| compound | case | method | remark | core-level Cl 2p3/2 binding energy (from the vacuum level of the adsorbate-free surface, calibrated to one measured line) [eV] |
|---|---|---|---|---|
| clean (001) face of HfO2 in the monoclinic phase | Cl atom (bonded to Zr, and to 2 Hf of the surface) of intact adsorbed ZrCl4, surface coverage 0.95 nm⁻² | HSE06 ΔSCF on r2SCAN+rVV10 geometries | its lab check passed, but had no case like this; the surface is metastable, as it has a lower form; partly dissociated, with a bond stretched by over 18%; a bond of the surface opens | 205.06 |
| F-terminated amorphous SiO2 (4.1 F nm⁻²) | Cl atom (bonded to Zr; one of 4 alike) of intact adsorbed ZrCl4, surface coverage 0.69 nm⁻² | PBEsol ΔSCF on r2SCAN+rVV10 geometries | its lab check passed, but had no case like this; one small patch, and a learned potential made the glass; the surface is metastable, as it has a lower form | 205.21 |